DFT results

We ran DFT (LDA) on the (110) surface of V4Cr5 (I4/mmm) (18.3 Å film) (remark: doubtful: it includes the strain energy of another functional's geometry) and found that its surface formation energy is 3.31 J/m^2. We ran DFT (r2SCAN) on the (010) Ga2AlNAs2 surface (Cm) (5.6 Å film) and found that its surface formation energy is 0.78 J/m^2. When the (001) rock-salt silver fluoride surface (12.2 Å film) is calculated with rev-vdW-DF2 (remark: doubtful: it includes the strain energy of another functional's geometry), the surface formation energy is 0.37 J/m^2. We ran r2SCAN+D3(BJ)-ATM on the (001) surface of RbSb2Se4 (P-1) (9.3 Å film) (remark: doubtful: it includes the strain energy of another functional's geometry) and found that its surface formation energy is 0.28 J/m^2.